MN12-L predicts that TiNiSi4 [R-3m] (+1.5% uniaxial strain along [11-20]) has a density of electronic states g(E) within roughly 0.2 eV on either side of the Fermi level of 0.307 states/eV per atom.